First-principles data

compound	case	functional	remark	log10(k/s⁻¹) from the adsorbed state at 250 °C
Ru (0001), bare	reaction Ti(NMe2)4 → Ti(NMe2)3* + NMe2* (Ti(NMe2)4 = tetrakis(dimethylamido)titanium) at a full inhibitor layer of bis(dimethylamino)dimethylsilane (bound by SiMe2(NMe2)2 → SiC6H17N2* + ½ H2; 1.9 per nm²), less one molecule per cell,, 1.57 nm² cell, gas at 10 Pa	transition-state theory on rev-vdW-DF2//r2SCAN+rVV10	not checked against measurements; from a constrained structure, not a true saddle; the inhibitors move aside, over an unknown barrier; the top may be a constrained point on the way into the layer; with estimated vibrations	-0.3